DFT results

1. V2CuGa (P21/m), (010) surface plane, 7.8 Å thick film: r2SCAN+rVV10 N(E) within ~0.2 eV of EF 0.684 states/eV per atom
2. Ba5Sr5Mg2 (C2/m), scandium at the strontium position (13-fold site), sublattice concentration 1/15: PBEsol substitutional energy 1.12 eV
3. CdZn3S4 (Cm), (010) surface, 7.7 Å film: HSE06 electron affinity (EA) 3.37 eV
4. ZrPtGe (P63mc), (11-20) surface plane, 6.4 Å thick film: optPBE-vdW N(E) within ~0.2 eV of EF 0.833 states/eV per atom
5. Ba3Ir4In4 (I-42m), neutral iridium vacancy, 33-atom simulation cell, with respect to the elemental phases: r2SCAN+SOC (remark: doubtful: it includes the strain energy of another functional's geometry) defect formation enthalpy ΔHf 0.99 eV
6. CoNiCu2 (P-6m2): WC (remark: doubtful: it includes the strain energy of another functional's geometry) formation energy 0.10 eV per atom
7. Mn7FeB8 (Cm): PET-OMat-S (machine-learned potential) modulus of rigidity (Hill average) 169.1 GPa, isotropic Young's modulus in the Voigt–Reuss–Hill (VRH) scheme 410.8 GPa, highest Γ-point phonon frequency of the simulation cell 751.9 cm^-1, ΔE_mix vs. Pnma MnB and Pnma FeB 0.991 meV per atom, Poisson's ratio (Voigt–Reuss–Hill average) 0.215, longitudinal sound velocity vl (polycrystalline) 8.422 km/s
8. CoPt2Si3 (P21/m): HSEsol N(E) within ~0.4 eV of EF 0.176 states/eV per atom
9. MgCd3STe3 (R3m): HSE06 atomic volume 32.3 Å3/atom
10. Ir2Pd3 (R-3m): HSE06 (remark: doubtful: it includes the strain energy of another functional's geometry) formation energy 0.03 eV per atom
11. ZrCu2Si2 (I4/mmm): r2SCAN lattice constant a 3.747 angstrom, c-axis lattice parameter 10.15 angstrom, mass per unit volume 6.397 g/cm^3, avg. NN distance rNN 2.424 angstrom, smallest interatomic separation 2.282 angstrom
12. Ge4Te3Se (Pm-3m): r2SCAN+rVV10 mass per unit volume 6.198 g/cm^3, avg. NN distance rNN 2.932 angstrom, lattice constant a 5.863 angstrom, average nearest-neighbor distance around Te (CN = 6) 2.932 angstrom, average nearest-neighbor distance around Se (CN = 6) 2.932 angstrom
13. K2LiScCl6 (I4/m): MS0 computed direct band gap 4.707 eV
14. RhCo2Ni (I4/mmm): r2SCAN formation energy -0.02 eV per atom
15. Ca2SnO4 (Imma), vanadium at the tin position, sublattice concentration 1/4: r2SCAN substitutional energy -2.10 eV
16. KZnP (P-6m2), mercury at the zinc position, 7.14% Hg doping: PBEsol computed maximum gap around the Fermi energy 0.732 eV, computed HOMO-LUMO gap 0.732 eV
17. Mg2PdSn2 (I41/amd), (001) surface plane, 4.9 Å thick film: HISS computed bandgap energy 0.00 eV
18. Si8Ge3C3Sn2 (Pm): PET-OMat-S (machine-learned potential) formation energy 0.36 eV per atom
19. Ga4N3As (Cm): r2SCAN smallest interatomic separation 1.964 angstrom
20. Cu8In (I4/mmm): SOGGA N(E) within ~0.4 eV of EF 0.312 states/eV per atom
21. Al8C3N4 (R-3m), manganese at the aluminum position (next to 1 C and 3 N), sublattice concentration 1/24: r2SCAN substitutional energy 2.36 eV
22. Pt (I4/mmm), substitutional lutetium atom, sublattice concentration 1/36: r2SCAN+SOC (remark: doubtful: it includes the strain energy of another functional's geometry) substitutional energy -4.03 eV
23. Pb2SeTe (I41/amd), (100) surface, 9.4 Å film: TASK ionisation energy 4.36 eV
24. D022 NbAl3 (I4/mmm), ruthenium at the niobium position, sublattice concentration 1/9: PET-OMAD-S (machine-learned potential) substitutional energy 0.56 eV